DFT results

Crystal  Space group  Case  observed  Functional  Remark  Result
MgZnGa4O8  R3m  Ge substituting for Ga (4-fold site), 1 in 16  undoped Zn0.5Mg0.5Ga2O4 (alloy, spinel, Fd-3m): optical gap = 4.75 eV (single crystal, pseudo-direct, optical absorption)  PBEsol  -  computed largest eigenvalue gap in the neighborhood of the Fermi level 1.752 eV; computed electronic gap between occupied and empty levels 0.000 eV
InSbS₃  C2/m  two-dimensional crystal, 1 layer  -  r²SCAN+D3(BJ)  -  me* 0.55 m_e
A15 Cr3Pt  Pm-3n  Re substituting for Pt, 25% Re  -  PBEsol+DMFT  -  largest screened d-shell local moment in the paramagnetic phase 0.450 μB; max. d-shell μ_inst 2.076 μB
CoAu₂AgIn  P3m1  (11-20) surface plane, 8.7 Å film  -  HISS  doubtful: the cells may differ in a second way, such as a distortion that only some of them made, so their differences needn't come from the stated change  WF 4.52 eV
FePt₂Ga  I4/mmm  neutral antisite Ga on the Fe sublattice, 32-atom cell  -  PBEsol  -  average outward breathing displacement of the defect's nearest neighbours 0.021 Å; maximum host-atom displacement Δr_max 0.111 Å
Hf2FeCo4Ni2  C2  -  -  MACE-MPA-0 (machine-learned potential)  -  S-wave velocity of the polycrystalline material 2.422 km s⁻¹; Debye temperature from elastic constants 343.8 K
CaPtZnAl₂  I4mm  (100) surface plane, 10.3 Å film  -  PBEsol  -  surface energy σ 1.27 J/m2
Nb2Ru3In  P4/mmm  -  -  PBEsol  -  K0 221 GPa
Zn₆STe₅  Pm  neutral native Zn interstitial, 24-atom cell  -  r2SCAN  -  maximum host-atom displacement Δr_max 0.086 Å
tungsten digermanide  I4/mmm  -  -  LDA  -  D(E) averaged from about 0.4 eV below to about 0.4 eV above EF 0.277 states/eV per atom
lanthanum niobate  P2/c  (010) surface plane, 5.7 Å film  -  HSE06  -  EA 1.85 eV
Ti4MoAl3  Cm  Pb substituting for Al (next to 4 Al, 2 Mo and 6 Ti), 1 in 15  -  AM05  -  D(E) averaged from about 0.4 eV below to about 0.4 eV above EF 0.863 states/eV per atom
BaNi₃P₂  C2/m  (100) surface plane, 6.6 Å film  -  HSE06  -  D(E) averaged from about 0.2 eV below to about 0.2 eV above EF 0.457 states/eV per atom
Sr₂Pd₄GeAs₃  C222  Na-on-Sr substitution, 1 in 6  -  r2SCAN  -  unit-cell parameter a 6.216 Å; b-axis length 6.213 Å; lattice parameter c 10.21 Å; average bond length at the dopant site (16 nearest neighbors) 3.345 Å; relative change in volume per atom -0.782 %
ordered Nb₃In₀.₅Ga₀.₅  Pm-3  -  -  HSE06  -  computed energy band gap 0.00 eV
Ti6Nb3Fe2Co  Cmmm  -  -  PBEsol  -  magnetic moment per atom 0.05 Bohr magnetons per atom
Zr₃N₂  R3m  -  -  r2SCAN  -  computed energy band gap 0.00 eV
Th2S3-type titanium(III) oxide  -  Pb-on-Ti substitution (site 2 of 2), 1 in 16  -  TM  doubtful: it includes the strain energy of another functional's geometry  energy of substitution 7.49 eV
V₇Pt  I4/mmm  (100) surface plane, 6.3 Å film  -  r²SCAN+SOC  -  computed energy band gap 0.00 eV
L21 TiNi₂Sn  -  Si-on-Sn substitution, 1 in 8  -  HSE06  -  energy of substitution -0.76 eV
tetragonal SFMO  I4/m  (100) surface plane, 11.0 Å film  -  LDA  doubtful: it includes the strain energy of another functional's geometry  surface energy σ 1.44 J/m2
stannite Cu₂HgSnSe₄  I-42m  Nb-on-Sn substitution, 1 in 4  -  r2SCAN  -  energy of substitution -0.39 eV
BaLaAl2Ge2  P-3m1  -  -  vdW-DF-cx  -  D(E) averaged from about 0.4 eV below to about 0.4 eV above EF 0.447 states/eV per atom
ZrGa2-type TiAl₂  -  Cd-on-Al substitution (site 1 of 3), 1 in 24  -  r2SCAN  -  energy of substitution 0.99 eV